* OH-terminated SiO₂(101) (α-cristobalite, single silanols, 4.9 OH nm⁻²), etch step (*CH2)(*O)2SiF + HF(g) → (*CH2)(*O)SiF2 + *OH (HF breaking the Si-O back bond; CH2 in place of one of the site's O neighbours), cell area 1.63 nm²: HSE06-D3(BJ)//r2SCAN+rVV10 with a CCSD(T) cluster correction (remark: not checked against measurements) reactant adsorption energy (negative if bound) -0.68 eV, relative energy of the product (separated reactants = 0) 0.23 eV
* monoclinic hafnium oxide [P2₁/c], Mo-on-Hf substitution (MoHf): HSE06 E_ZPL (electron capture, initial charge +1) 3.10 eV, Franck–Condon relaxation energy on electron trapping by the +1 charge state 1.07 eV, average phonon energy for electron capture in charge state +1 81 meV, lower bound on the Huang–Rhys factor S for electron capture in charge state +1 13.2, classical barrier height Eb for radiationless electron capture at defect charge +1 0.95 eV, emission maximum assuming radiative electron capture by a center of charge +1 2.02 eV
* the reaction CH3NCH* + O* → CH3NC* + OH* on Cu(111): r2SCAN+rVV10//rev-vdW-DF2 (remark: the same calculation in rev-vdW-DF2 missed its lab check) barrier height from the separately adsorbed reactants 0.85 eV
* a-InGaO (In:Ga = 2:1), O atom (bonded to 3 In and 1 Ga; 3.69 Å from the defect) at an O vacancy holding two H (charge +2; as one H on metal and a hydroxyl; the missing O was bonded to 4 In; nearest metals In at 2.1 Å, In at 2.2 Å, In at 2.3 Å, In at 2.6 Å and In at 3.6 Å): LAK on r2SCAN geometries (remark: such values missed their lab check; a learned potential made the glass) ¹⁷O NMR quadrupolar coupling parameter C_Q -1.49 MHz
* clean (0001) surface of ruthenium, H2O adsorbed on a full inhibitor layer of benzaldehyde (bound by benzaldehyde → C7H5O* + ½ H2; 2.5 per nm²), surface cell area 1.57 nm²: rev-vdW-DF2//r2SCAN+rVV10 (remark: r2SCAN+rVV10 missed its lab check on layers' densities and losses; includes a rearrangement of the surface) molecular ΔE_ads (negative for binding) -0.57 eV
* Rh [Fm-3m], As on Rh's site at the top of the slip by 1/6[11-2] on (111): PBEsol on r2SCAN geometries (remark: not checked against measurements) E_seg at the site nearest the fault plane, negative for binding -0.250 eV
* the gas-phase silylation TiCpCl3 + SiH4 → Ti(SiH3)CpCl2 + HCl: transition-state theory with Eckart tunneling on PBE0-D3(BJ)//ωB97X-D3(BJ) (remark: not checked against measurements) log₁₀ of the rate coefficient in cm³ molecule⁻¹ s⁻¹ at 100 °C in the high-pressure limit -38.2, log₁₀ of the rate coefficient in cm³ molecule⁻¹ s⁻¹ at 200 °C in the high-pressure limit -33.0, log₁₀ of the rate coefficient in cm³ molecule⁻¹ s⁻¹ at 300 °C in the high-pressure limit -29.6, log₁₀ of the rate coefficient in cm³ molecule⁻¹ s⁻¹ at 400 °C in the high-pressure limit -27.2
* surface reaction HCHO_ads → HCO_ads + H_ads on TiN(100), N/Ti termination: rev-vdW-DF2 C-H bond length in the transition state (breaking bond) 1.81 Å, imaginary frequency of the transition state (magnitude, rigid slab) 724 cm-1, net Bader charge of the adsorbate at the transition state -1.05 e, zero-point energy correction to the forward activation energy -0.16 eV
* NiAl (CsCl structure) Σ3 (112)[1-10] STGB containing Mo substituted for Al, number of solute atoms per unit GB area = 2.49 nm⁻²: r2SCAN + Landauer transport (remark: this method missed its lab check on pure metals' clean boundaries; may not be converged) ΔγGB (specific resistance change from the clean GB) 0.542 fΩ m², specific resistance 0.833 fΩ m², mean reflection coefficient for electrons 46.6 %, ballistic Landauer conductance per unit area 0.5592 ×10¹⁵ S/m²
* InGaZnO₄ in a low-density amorphous state at 5.24 g/cm³, O atom (bonded to 1 In, 1 Ga and 1 Zn; 2.63 Å from the defect) at interstitial H (charge +1; as a hydroxyl; nearest metals Ga at 2.4 Å, Zn at 2.5 Å, In at 2.9 Å, Zn at 2.9 Å and Zn at 3.0 Å): LAK on r2SCAN geometries (remark: such values missed their lab check; a learned potential made the glass; includes a lasting rearrangement of the glass; the sign means little, as η is near 1) ¹⁷O NMR quadrupolar coupling parameter C_Q -4.81 MHz
* MFM capacitor at 0 V (ferroelectric: Pca21 Hf₀.₅Zr₀.₅O₂ (001), both electrodes: Cu (001)), fcc copper strained onto a cation-ordered film of 8 cation planes, sharp-interface monodomain model, polarization relative to the cubic CaF₂-type structure, first plane at the tail of the polarization vector: r2SCAN+rVV10 (remark: not checked against measurements) PDOS of cation plane 7 at the Fermi level 0.0085 per eV per cation, PDOS of cation plane 8 at the Fermi level 0.15 per eV per cation
* Ru₂Si [Pnma], Ru vacancy (VRu): PBEsol + transition-state theory with r2SCAN vibrations (remark: the same calculation in r2SCAN missed its lab check on diffusion in compounds) log10 of the defect diffusion coefficient along the c axis in cm²/s at 300 °C -19.3